Simulation summary

Calculations on HgAg2SiS4 (space group I-42m) with PET-OMAD-S (machine-learned potential) yield a B0 of 65 GPa.

Calculations on Ag3Co4Ir (space group P3m1) with SevenNet-l3i5 (machine-learned potential) yield a B0 of 153 GPa.

With PBEsol, we obtain for Mg2SiGeO6 (space group Cm) a B0 of 81 GPa.

With r2SCAN, we obtain for zircon (ZrSiO4) a B0 of 227 GPa. In the lab, ZrSiO4 (I41/amd) shows a bulk modulus of 227 GPa (zircon).

Calculations on MnCuIn2 (space group P4/mmm) with HSE06 (remark: doubtful: it relaxed to a cell whose proportions differ from the given one's by over 8%) yield a B0 of 61 GPa.

With SevenNet-l3i5 (machine-learned potential), we obtain for AlPd6La2 (space group P-3m1) a B0 of 108 GPa.

Calculations on Y3MoO6 (space group R-3) with HSE06 yield a B0 of 162 GPa.

With PBEsol, we obtain for InAlBaPo4 (space group I222) a B0 of 24 GPa.

Calculations on ZrAg2Sr2S5 (space group C2/m) with PBEsol yield a B0 of 71 GPa.

With PET-OMat-S (machine-learned potential), we obtain for Ni7Pd3 (space group C2/m) a B0 of 189 GPa.

With PET-MAD-S 1.6 (machine-learned potential), we obtain for SnGaBa2As (space group P21/m) a B0 of 29 GPa.

With r2SCAN, we obtain for ZnCdSe2 (space group Pmn21) a B0 of 58 GPa.

With PBEsol, we obtain for TiVS3 (space group P21/m) a B0 of 87 GPa.

With SevenNet-0 (machine-learned potential), we obtain for AlAuCaSr (space group Amm2) a B0 of 25 GPa.

With PBEsol, we obtain for Sn6Cu3Co (space group P21/c) a B0 of 82 GPa.

Calculations on Sn3Au8Ba3 (space group C2/m) with PET-OMat-S (machine-learned potential) yield a B0 of 52 GPa.